zinc oxide(100) in P42/mnm, 5.5 Å slab by GGA-PBEsol => valence band maximum below the vacuum level 5.4 eV; vs lab value: ZnO (P63mc): ionisation energy 7.3 eV (n-type, depends on adsorbed gases)